La4NiSn8(001) surface (Pmm2, No. 25), terminated by Sn over La, 2 Sn, La, Sn, Sn, La and Ni and, on the other side, terminated by Sn over La | r2SCAN meta-GGA | mean surface energy: 0.93 J/m² | mean tensile surface stress averaged over directions: -1.1 N/m
RbMnCl3·2H2O (P-1), (021) surface, ending in Cl0.5H (out of ClH) over half a plane of RbMnClH2O2, 0.5 Cl (out of ClH) and ClH, from the bulk band edges | r²SCAN+U | electron affinity: 1.7 eV
CsCl-type DyMg(110) surface, terminated by DyMg over DyMg | r2SCAN meta-GGA | work function: 3.7 eV
LaCuOSe (P4/nmm), (102) surface, ending in CuO over Se, from the bulk band edges | HSE06 hybrid DFT | ionization potential: 4.4 eV
SrFe2(P2O7)2 (P-1) | r²SCAN+U | nearest neighbours (P–O): 1.50 Å | nearest neighbours (Fe–O): 1.95 Å | nearest neighbours (Sr–O): 2.49 Å
face-centered cubic palladium, dilute limit of Ca doping | r2SCAN meta-GGA (remark: it replaces Pd) | heat of solution from its element: -1.83 eV | heat of solution at saturation: 0.46 eV | change of volume: 6.9 Å³ per solute atom
α-quartz silicon(IV) oxide (P3_221, No. 154), lithium-carbon pair (Li_i–C_O) | HSE06 hybrid DFT (remark: C_O–Li_i(+1) is lower with its parts further apart) | metastable transition level above valence band (+2/+1): 0.97 eV | metastable transition level below conduction band (+2/+1): 6.81 eV
hexagonal potassium germanium fluoride(11-20) surface (P6_3mc, No. 186), terminated by 2 F over K2GeF2, from the bulk band edges | r2SCAN meta-GGA | ionization potential: 9.3 eV
Ti2AlN(10-11) surface (R3m, No. 160), terminated by N over Ti | r2SCAN meta-GGA | work function: 4.7 eV
MgCd2S3 (Cmc21), (110) surface, ending in MgCdS2 over MgCdS2, from the bulk band edges | r2SCAN meta-GGA | electron affinity: 4.1 eV
rutile tin(IV) oxide (P4_2/mnm, No. 136), tantalum-gallium pair (TaSn–GaSn) | HSE06 hybrid DFT | binding energy (positive if they attract) (Fermi level at the valence band's top): -0.16 eV | binding energy (positive if they attract) (Fermi level at mid-gap): 0.55 eV | binding energy (positive if they attract) (Fermi level at the conduction band's bottom): 0.55 eV | binding energy (positive if they attract) (between neutral defects): 2.70 eV
C6H6CdN10O2S (P-1) | HSE06 hybrid DFT | computed layer band gap: 4.16 eV